DFT results

Within B2GP-PLYP-D3(BJ)//ωB97X-D3(BJ), the gas-phase dissociative ionization e⁻ + CH2OMe → OCH3 + CH2⁺ + 2 e⁻ (parent molecule: methoxymethyl radical) (remark: not checked against measurements) is found to have a minimum energy thermochemically required for the reaction at 0 K of 14.38 eV.
Within B2GP-PLYP-D3(BJ)//ωB97X-D3(BJ), the gas-phase ion-pair formation e⁻ + InH2I → InHI⁺ + H⁻ + e⁻ (remark: not checked against measurements) is found to have a minimum energy thermochemically required for the reaction at 0 K of 9.27 eV.
Within harmonic transition-state theory on rev-vdW-DF2, the reaction H2O* + O* → 2 OH* on Si-terminated tetragonal MoSi2(112) (remark: this method missed its lab check on barriers) is found to have a log10 of the reverse rate coefficient in s⁻¹ per surface site at 300 °C, for unit coverages of the reacting species of 1.2.
Within PBEsol ΔSCF on r²SCAN+rVV10 geometries, a Si atom (bonded to H and 3 N, and to O of the surface) of intact adsorbed SiH(NMe2)3 on InGaZnO4 (amorphous, bare surface) (surface coverage 0.86 nm⁻²) (remark: not checked against measurements; one small patch, and a learned potential made the glass; at best metastable, as a reacted form is lower; a bond of the surface opens) is found to have a core-level Si 2p3/2 binding-energy shift (relative to Si bonded to H and 3 N in gaseous SiH(NMe2)3) of 0.73 eV.
O2 adsorbed on Si-terminated Mo3Si(110) was studied in detailed balance with unit sticking on RPBE//rev-vdW-DF2 (remark: the same calculation in rev-vdW-DF2 missed its lab check on binding energies), where its base-10 logarithm of the desorption rate constant in s⁻¹ at 200 °C equals -2.5, its base-10 logarithm of the desorption rate constant in s⁻¹ at 300 °C equals 0.8 and its base-10 logarithm of the desorption rate constant in s⁻¹ at 400 °C equals 3.0.
HfI4 adsorbed on a full inhibitor layer of trimethoxy(propyl)silane (bound by Si(nPr)(OMe)3 + H* → SiC5H13O2* + CH4O; 2.5 per nm²), less one molecule per cell, on amorphous HfO2 with 6.7 OH per nm² (1.19 nm² cell) was studied in transition-state theory on rev-vdW-DF2//r²SCAN+rVV10 (remark: not checked against measurements; one patch of a glass that a learned potential made; with estimated vibrations), where its Arrhenius desorption activation energy of the intact molecule at 250 °C equals 1.18 eV, its log10 of the rate constant for non-dissociative desorption in s⁻¹ at 150 °C equals 4.8, its log10 of the rate constant for non-dissociative desorption in s⁻¹ at 250 °C equals 7.5 and its log10 of the rate constant for non-dissociative desorption in s⁻¹ at 350 °C equals 9.3.
Within scalar-relativistic r²SCAN, an isolated neutral S–Sb atom pair (lowest-energy electronic solution found, vs. two non-interacting atoms) (remark: not checked against measurements) is found to have an energy relative to the separated atoms at R = 2 Å of -2.887 eV and an energy relative to the separated atoms at R = 2.2 Å of -3.615 eV.
An interstitial Cr atom (Cr_{i}) in molybdenite (MoS2) (P6_3/mmc) was studied in r²SCAN+rVV10, where its chromium Bader net charge at a total defect charge of +2 equals 1.31 e and its chromium Bader net charge at a total defect charge of +1 equals 1.15 e.
The reaction N-H* + MoO2Cl2 → N-MoO2Cl* + HCl at a full inhibitor layer of CF3C2H4SH (bound by CF3C2H4SH + NH2* → C3H4SF3* + NH3; 3.4 per nm²) on amorphous Si3N4 surface with 4.3 NH2 nm⁻² and 4.3 NH nm⁻² (supercell area of 1.16 nm²) was studied in ωB97M-V//r²SCAN+rVV10 (remark: not checked against measurements; an unconfirmed saddle; its edge-sharing tetrahedra may be unusually reactive; one patch of a glass that a learned potential made; the slab has a lower form), where its ETS relative to the separated reactants equals 0.98 eV and its activation barrier from the adsorbed state equals 1.54 eV.
polar orthorhombic (Pca21) ZrO2 with Zn on 3.12% of the cation sites and compensating vacancies on 1.56% of the O sites (film orientation (111), biaxial strain -2%, alloy model: one Zr31ZnO63 SQS, domain state: single, tensor axes: 1 = long axis, 3 = P direction from the fluorite reference) was studied in LDA (remark: not checked against measurements), where its piezoelectric coefficient e33 equals -2.52 C/m2, its piezoelectric coefficient e31 equals -1.07 C/m2, its piezoelectric coefficient e32 equals -2.11 C/m2, its piezoelectric coefficient e15 equals -0.14 C/m2 and its piezoelectric coefficient e24 equals 0.73 C/m2.
Within LDA, monoclinic (P21/c) HfO2 with Ba on 3.12% of the cation sites and compensating vacancies on 1.56% of the O sites (clamped to the polar phase's (111) plane at -2% biaxial strain, in its own lowest orientation, one quasi-random Hf31BaO63 cell) (remark: not checked against measurements; the monoclinic phase is strongly distorted) is found to have a shortest pseudocubic lattice parameter of 5.010 Å, an intermediate-length cell edge in the pseudocubic setting of 5.094 Å and a longest pseudocubic axis of 5.286 Å.
Within HSE06, an O vacancy (charge +1; the missing O was bonded to 2 In and 2 Ga; nearest metals In at 2.1 Å, Ga at 2.3 Å, In at 2.3 Å, Ga at 2.4 Å and In at 3.0 Å) in amorphous In-Ga-Zn oxide (In:Ga:Zn = 3:2:1) (remark: not checked against measurements; a learned potential made the glass; it may ionize in a larger cell) is found to have an energy above the average of the two neighbouring charge states (positive values indicate a form that is never stable) of 0.17 eV.
As on a lattice site (As_{Si}) in diamond cubic Si was studied in HSE06 (remark: a further charge may be stable; this method missed its lab check), where its highest stable charge q equals 1 e and its lowest stable charge state q equals 0.00 e.
the gas-phase oxidative addition NiCl2 + H2O → NiH(OH)Cl2 was studied in ωB97M-V//ωB97X-D3(BJ) (remark: this method missed its lab check on transition metals' reaction enthalpies; spin-contaminated; a species has a lower, rearranged form), where its ΔH_rxn at 298 K equals 285.7 kJ/mol, its reaction free energy ΔG at 100 °C and 1 bar equals 332.7 kJ/mol, its reaction free energy ΔG at 200 °C and 1 bar equals 344.9 kJ/mol, its reaction free energy ΔG at 300 °C and 1 bar equals 356.8 kJ/mol and its reaction free energy ΔG at 400 °C and 1 bar equals 368.5 kJ/mol.
Within r²SCAN ΔSCF on r²SCAN+rVV10 geometries, an Al atom (in C12H31AlN3; bonded to 3 N, and to O of the surface) of reacted Al(NEt2)3 (turned into C12H31AlN3 (with H from the slab, on O)) on hydroxylated α-cristobalite SiO2(101) (single silanols, 4.9 OH/nm²) (surface coverage 0.61 nm⁻²) (remark: not checked against measurements; other products may be lower) is found to have a core-level Al 2p3/2 binding-energy shift (relative to Al bonded to 3 N in gaseous Al(NEt2)3) of 0.63 eV, an initial-state part of the Al 2p3/2 shift (relative to Al bonded to 3 N in gaseous Al(NEt2)3) of 1.08 eV and a final-state (screening) part of the Al 2p3/2 shift (relative to Al bonded to 3 N in gaseous Al(NEt2)3) of -0.45 eV.
Within r²SCAN-D4/SMD//B3LYP-D4, Si–N bond cleavage by H3PO4 together with H3O⁺ in the silicon nitride cluster model SiF3-N(SiH3)2 in aqueous solution (extra explicit H2O: 3, etchant: 1 mol/L, preassociated, mechanism: associative) (remark: this method missed its lab check) is found to have a ΔG of the product complex vs. separated reactants (25 °C) of -7.3 kJ/mol.
Within HSE06, Mg on the Sn site (Mg_{Sn}) in tetragonal rutile SnO2 (charge -1, spin 1/2, about Cs symmetry, nucleus: O with 2 Sn at 2.14 to 2.17 Å and 1 Mg at 2.20 Å, with the most spin) is found to have a l = 1 component of the spin population in the atom's PAW sphere of 0.714 electrons.
Within PBEsol + Landauer transport, the fcc Rh(111) / D022 Al3Nb(112) junction (written bottom/top, 13:3 surface unit cells matched, mismatch strain up to 2.4%, each crystal twisted by 21° from the previous one (close-packed rows)) (remark: the same calculation in r2SCAN missed its lab check on sharp joins of pure metals; an idealized interface; sensitive to the cell, as the crystal has few channels) is found to have a specific resistance of 8.31 fΩ m², an electron reflection coefficient R (mean), bottom Rh side incidence of 96.6 %, a mean backscattering probability for electrons from the upper Al3Nb of 27.7 % and a Landauer G/A of 0.07477 ×10¹⁵ S/m².
Within r2SCAN, an O atom (bonded to 4 Zn; 3.00 Å from the defect) (the higher in shift of 2 such) at interstitial H (charge -1; as a hydroxyl; nearest metals Zn at 2.3 Å, Zn at 2.3 Å, In at 2.5 Å, Zn at 2.6 Å and Zn at 2.6 Å) in a-In-Zn-O (cation ratio In:Zn = 1:5) (remark: not checked against measurements; a learned potential made the glass; it may ionize in a larger cell; metals trap two of the electrons, and in HSE06 such forms are almost never as stable as charge +1; includes a lasting rearrangement of the glass; without the cell's charged background, about 0.2 eV higher per unit of positive charge; with the core hole its sign may differ) is found to have an initial-state O 1s core-level shift (CLS) from the mean O binding energy in the defect-free film of -0.38 eV and an O 1s binding energy shift without final-state effects, relative to the same atom in the absence of the defect of 0.02 eV.
Within HISS, oxygen interstitial (O_i) in a-In-Ga-Zn-O with In:Ga:Zn = 1:1:2 (at a site where it rests at charge 0 as a peroxide ion, with O bonded to Ga at 2.13 Å, Zn at 2.16 Å, In at 2.22 Å, and O bonded to Ga at 1.91 Å, Zn at 2.10 Å, Zn at 2.11 Å, Fermi level at the conduction band minimum, against ½O2) (remark: a learned potential made the glass; not checked against measurements, and a related check on crystals missed; one site in one model; includes a lasting rearrangement of the glass) is found to have a charged-state formation energy (q = -2) of -1.64 eV.
the cleavage of the Si–N bond of the silicon nitride cluster model Si(NH2)F2-NH2 by HF in aqueous solution (plus 3 explicit H2O, etchant conc. 1 M, proceeding associatively) was studied in r²SCAN-D4/SMD//B3LYP-D4 (remark: this method missed its lab check; the change with temperature is unreliable; ωB97M-V's Si-N barriers are far below those from measured etch rates), where its log10 k (Eyring, per bond, k in s⁻¹, 80 °C, 1 M etchant) equals 4.9.
orthorhombic Ag3Sb (Pmmn) (relaxed using the r2SCAN functional, a the shortest axis and b the longest) was studied in PBEsol, where its ballistic conductance per unit area across the (001) plane equals 0.286 ×10¹⁵ S/m², its ballistic conductance per unit area across the (100) plane equals 0.352 ×10¹⁵ S/m², its ballistic conductance per unit area across the (010) plane equals 0.343 ×10¹⁵ S/m², its ballistic conductance per unit area across the (110) plane equals 0.349 ×10¹⁵ S/m², its ballistic conductance per unit area across the (101) plane equals 0.335 ×10¹⁵ S/m² and its ballistic conductance per unit area across the (011) plane equals 0.320 ×10¹⁵ S/m².
Within PBEsol, MnP-type PdSi (Pnma) (remark: not checked against measurements) is found to have a λep of 0.335, a λtr (∥ a) of 0.386, an electron–phonon transport coupling parameter λtr for current along b of 0.410, a c-axis transport electron–phonon coupling constant of 0.329 and an ω_log of 16.8 meV.
Ti(C6H6)2* on N/Ti-terminated TiN(100) was studied in optB88-vdW//rev-vdW-DF2 (remark: the same calculation in rev-vdW-DF2 missed its lab check), where its adsorption energy ΔE_ads (exothermic negative) equals -1.09 eV and its ΔEf (vs. Ti(s), CH4(g), H2(g)) equals 11.43 eV.
substitutional N at the O site in a-InGaZnO with In:Ga:Zn = 4:1:1 (O site, originally CN = 3 with r(O–In) = 2.11, 2.11, 2.11 Å, EC − EF = 0, w.r.t. ½N2 and ½O2) was studied in DD-PBE0 (remark: a learned potential made the glass; not checked against measurements, and a related check on crystals missed; one site in one model; may include the glass's own relaxation), where its charged-state formation energy (q = +1) equals 6.22 eV and its charged-state formation energy (q = -1) equals 3.78 eV.
Within HSE06, Zn and Ge co-doped wurtzite GaN (4.17% and 4.17% of cation sites, respectively) (no applied stress, one SQS realization with cell contents Ga44Zn2Ge2N48, uniformly poled (one domain)) (remark: the same calculation in r2SCAN+rVV10 missed its lab check) is found to have a piezoelectric strain coefficient d33 of 2.6 pm/V, a piezoelectric strain coefficient d31 of -1.3 pm/V, a piezoelectric strain coefficient d15 of -2.9 pm/V and a film piezoelectric modulus d33,f under substrate clamping, along c of 1.92 pm/V.
Within PBEsol (partly with r²SCAN force constants) + T-matrix and Boltzmann transport, Pb on the Mg site (Pb_{Mg}) in cubic MgO (Fm-3m) (neutral point defects, number density 1·10²⁰ cm⁻³) (remark: the same calculation in r2SCAN missed its lab check) is found to have a mean phonon-defect scattering rate τ⁻¹ at a frequency of 2 THz of 19 ns⁻¹, a mean phonon-defect scattering rate τ⁻¹ at a frequency of 3 THz of 670 ns⁻¹, a mean phonon-defect scattering rate τ⁻¹ at a frequency of 4 THz of 84 ns⁻¹, a mean phonon-defect scattering rate τ⁻¹ at a frequency of 6 THz of 70 ns⁻¹, a mean phonon-defect scattering rate τ⁻¹ at a frequency of 8 THz of 130 ns⁻¹ and a mean phonon-defect scattering rate τ⁻¹ at a frequency of 12 THz of 210 ns⁻¹.
a free-standing (112) film of 8 cation layers cut from tetragonal (P42/nmc) Hf0.5Zr0.5O2 (indexed on a 3.6 × 3.6 × 5.2 Å cell, Hf and Zr in alternate planes, with 1 HF taken up on each face per 37 Å² cell) was studied in one-shot HSE06 on r²SCAN+rVV10 orbitals and geometries (remark: not checked against measurements; it may have no barrier to the lower form; sensitive to the arrangement of H; only metastable; the k-mesh can miss a band edge), where its electron affinity χ referenced to the bulk CBM on the side with the higher vacuum level equals 3.40 eV and its E_vac − E_CBM(bulk) at the face with the lower vacuum level equals 3.30 eV.
Within rev-vdW-DF2//r²SCAN+rVV10, the reaction H2 → H* + H* on bare WC(0001), ending in W (supercell area of 0.88 nm²) (remark: not checked against measurements) is found to have a reaction energy with the products still adsorbed and the surface annealed, referenced to the separated reactants of -2.00 eV.
the aqueous cleavage of the Si-O bond of Si(OH)-O at a corner of the cube Si8O12, whose other corners bear H (a cluster model of SiO2) by H3PO4 (plus 3 explicit H2O, etchant conc. 1 M, proceeding associatively) was studied in ωB97M-V/SMD//B3LYP-D4 (remark: this method missed its lab check), where its gas-phase electronic energy component of the Gibbs free energy of activation at 25 °C equals -57.4 kJ/mol, its contribution of implicit solvation to the free energy of activation at 25 °C equals 73.4 kJ/mol, its ΔZPE term of the free-energy barrier ΔG‡ at 25 °C equals 1.4 kJ/mol, its thermal enthalpy part of the Gibbs energy barrier at 25 °C equals -2.6 kJ/mol and its entropic barrier −TΔS‡ at 25 °C equals 66.4 kJ/mol.
Within r²SCAN+rVV10, the reaction Si-CH3 + HF → Si-F + CH4 of one molecule with one Si-CH3 bond in a-SiCN:H with 39 at.% H (modeled as Si36N22C28H54) (scission of one 1.85 Å bond chosen for its low-energy product, with 2 N and 2 C around the attacked silicon and 3 H and 1 Si around the leaving carbon, whose other bonds lie 108°, 110° and 114° from it) (remark: this method missed its lab check on reaction energies; the glass is a bond-switching model) is found to have a ΔG of reaction with the byproduct outgassed at 25 °C, 1 bar per gas of -2.23 eV, a ΔG of reaction with the byproduct outgassed at 400 °C, 1 bar per gas of -2.24 eV and a ΔG of reaction with the byproduct outgassed at 900 °C, 1 bar per gas of -2.23 eV.
Within ωB97M-V/C-PCM//B3LYP-D4, the reaction of the SiGe model cluster SiH2(GeH3)-GeH3 with OH⁻ and N(CH3)4⁺ in water that breaks the Si–Ge bond (extra explicit H2O: 3, etchant: 1 mol/L, preassociated, mechanism: associative) (remark: this method missed its lab check) is found to have a G(reactant complex) − G(separated reactants) at 25 °C of 37.7 kJ/mol, a G_rel of the 1st intermediate (adduct, T = 25 °C, referenced to separated reactants) of 6.5 kJ/mol, a Gibbs free energy of the second intermediate (bond cleaved, new group on the central atom) relative to the separated reactants at 25 °C of -1.2 kJ/mol, a free energy of the H-transfer transition state TS3 relative to the isolated reactants at 25 °C of 9.3 kJ/mol and a ΔG of the product complex vs. separated reactants (25 °C) of -63.4 kJ/mol.